{"formula": "MoTaTe4", "sg": "P-6m2", "xc": "TPSS", "remark": "doubtful: it includes the strain energy of another functional's geometry", "heat of formation [eV per atom]": -0.28}
{"formula": "Zn3CSe", "sg": "R32", "xc": "rev-vdW-DF2", "heat of formation [eV per atom]": 0.16}
{"formula": "ordered SnS0.25Se0.75", "sg": "Pmmm, #47", "xc": "DFT (r2SCAN)", "heat of formation [eV per atom]": -0.40}
{"formula": "GaAlN2", "sg": "P3m1", "case": "P3m1 order with 33% unlike pairs", "xc": "PW91", "remark": "doubtful: it includes the strain energy of another functional's geometry", "heat of formation [eV per atom]": -0.98}
{"formula": "InGaSe2", "sg": "R3m", "xc": "PBE+D3", "heat of formation [eV per atom]": -0.57}
{"formula": "NaMnH4", "sg": "Cmmm", "xc": "DFT-PBEsol", "heat of formation [eV per atom]": 0.08}
{"formula": "CaSn2ZnO4", "sg": "P4mm", "xc": "PBE+D3(BJ)", "heat of formation [eV per atom]": -1.67}
{"formula": "ScTaO4", "sg": "I41md, #109", "xc": "SevenNet-0 (machine-learned potential)", "heat of formation [eV per atom]": -3.22}
{"formula": "LaSc2Ga3N6", "sg": "P3m1", "xc": "PET-MAD-S 1.6 (machine-learned potential)", "heat of formation [eV per atom]": -0.96}
{"formula": "HgP2", "sg": "P43212", "xc": "PBEsol+D3", "remark": "doubtful: it includes the strain energy of another functional's geometry", "heat of formation [eV per atom]": -0.02}
{"formula": "ScBiO4", "sg": "I-4, #82", "xc": "DFT-PBE", "remark": "doubtful: it includes the strain energy of another functional's geometry", "heat of formation [eV per atom]": -1.63}
{"formula": "TlSbO3", "sg": "R-3, #148", "xc": "DFT-PBE", "remark": "doubtful: it includes the strain energy of another functional's geometry", "heat of formation [eV per atom]": -1.26}
{"formula": "In4AlP4As", "sg": "Imm2, #44", "xc": "DFT-PBE", "heat of formation [eV per atom]": -0.29}
{"formula": "Cu2PbGeS4", "sg": "I-4, #82", "xc": "DFT-PBEsol", "heat of formation [eV per atom]": -0.30}
{"formula": "K2TaNbS6", "sg": "P4/mmm, #123", "xc": "WC", "heat of formation [eV per atom]": -1.14}
{"formula": "NaLiLa2Hf4O12", "sg": "P1, #1", "xc": "DFT-PBEsol", "heat of formation [eV per atom]": -3.39}